| formula | functional | remark | dissociation energy at 0 K [eV] |
|---|---|---|---|
| the gas-phase dissociation AlH3(PH3)⁺ → AlH2(PH3)⁺ + H | ωB97M-V//ωB97X-D3(BJ) | not checked against measurements | 0.37 |
| gas-phase dissociation Sn(OMe)2⁻ → Sn(OMe)⁻ + OCH3 | ωB97M-V//ωB97X-D3(BJ) | not checked against measurements | 3.26 |
| gas-phase dissociation Ni(EtCp)(OH)⁻ → Ni(OH)⁻ + EtCp | ωB97M-V//ωB97X-D3(BJ) | not checked against measurements; the double hybrid and the other functionals disagree; a ground state's spin is unsure | 3.45 |
| gas-phase dissociation GeMe2(OMe)⁺ → GeMe(OMe) + CH3⁺ | ωB97M-V//ωB97X-D3(BJ) | not checked against measurements | 4.92 |
| removal of one neutral chlorine atom from GeCl<sub>2</sub>⁺ in vacuum to leave GeCl⁺ | ωB97M-V//ωB97X-D3(BJ) | not checked against measurements | 1.25 |
| gas-phase bond cleavage in RuI<sub>2</sub>(CO)<sub>3</sub>⁻ yielding RuI(CO)<sub>3</sub> + I⁻ | ωB97M-V//ωB97X-D3(BJ) | not checked against measurements | 1.82 |
| removal of one neutral bromine atom from SiF<sub>2</sub>BrI⁺ in vacuum to leave SiF<sub>2</sub>I⁺ | ωB97M-V//ωB97X-D3(BJ) | not checked against measurements | 1.92 |
| gas-phase dissociation ZrCpBr3⁻ → ZrCpBr2 + Br⁻ | ωB97M-V//ωB97X-D3(BJ) | not checked against measurements | 2.13 |